Simulation summary

With r2SCAN+SOC, we obtain for tetragonal Ag2CrPd5 [I4/mmm] a magnetocrystalline anisotropy energy per unit volume of -1.04 MJ/m³ and a magnetic anisotropy energy (MAE) of -0.79 meV per magnetic atom.
Calculations on the 193Ir Mössbauer spectrum of monoclinic GeIrLa4 [P21/m] with r2SCAN yield an Ir quadrupole splitting of -4.22 mm/s, a principal EFG component Vzz at the Ir site of -24.7 ×10²¹ V/m² and an iridium electric field gradient (EFG) asymmetry parameter of 0.83.